Simulation summary

We ran HISS + transition-state theory with a kT/h prefactor on a Ga dangling bond (backed by three N) near the interface of SiO2 on the polar faces of Al0.25Ga0.75N (0.6 Å into the Al0.25Ga0.75N from interface 1, the metal face, (0001), of Al0.25Ga0.75N against SiO2, total charge 0, reaction: among the atoms of Ga• + HCl, a step that breaks Ga-Cl, Ga-H, Ga-O and Cl-H and forms Al-Cl and O-H) (remark: one path at one site in one model; a more direct path may be much lower; not checked against measurements) and found that its log10 of the zero-point-corrected reverse rate per second (at 125 °C) is 1.4 and its log10 of the zero-point-corrected reverse rate per second (at 400 °C) is 6.3.
We ran RPBE + transition-state theory with a kT/h prefactor on the •Si≡O3 defect near the interface of SiO$_{2}$ on Si-strained Si$_{0.75}$Ge$_{0.25}$(001) (3.6 Å into the amorphous SiO2 from interface 2, total charge 0, reaction: Si-H + NH3 → Si-NH2 + H2) (remark: one path at one site in one model; the products have a lower arrangement; not checked against measurements) and found that its log10 of the zero-point-corrected reverse rate per second (at 125 °C) is -6.3 and its log10 of the zero-point-corrected reverse rate per second (at 400 °C) is 1.8.
When a vacant O site near the boundary between HfO$_{2}$/SiO$_{2}$ and a Si$_{0.75}$Ge$_{0.25}$(001) layer constrained to the in-plane Si lattice constant (0.7 Å into the amorphous SiO2 from interface 1, the upper (001) face of Si0.75Ge0.25 against SiO2, total charge 0, reaction: Si-Si + HF → Si-F + H-Si) is calculated with HSE06 + transition-state theory with a kT/h prefactor (remark: one path at one site in one model; the products have a lower arrangement; not checked against measurements), the log10 of the zero-point-corrected reverse rate per second (at 125 °C) is -21.3 and the log10 of the zero-point-corrected reverse rate per second (at 400 °C) is -7.1.